DFT results

monoclinic BaSr5O6 (No. 12) / DFT-HSE06 / calculated bandgap energy 4.44 eV
Ba6SrI14 (R-3) / DFT-HSE06 / calculated bandgap energy 4.42 eV
rhombohedral potassium metaantimonate (KSbO3) (No. 148) / DFT-HSE06 / calculated bandgap energy 4.72 eV
triclinic YAuRu2O6 (No. 2) / DFT-r2SCAN / calculated bandgap energy 0.00 eV